Computed values

[r2SCAN+rVV10] TbHTe (P-6m2): elastic shear modulus = 59 GPa, tensile modulus = 142 GPa
[HSE06] RbCu2TaTe4 (P2): net spin moment = 0.00 μ_B/atom
[PBE] LaRhTl₂ (#63): ΔHf = -0.40 eV/atom
[HSE06] NaSnF₃ (sodium tin trifluoride) (#148): computed bandgap = 4.10 eV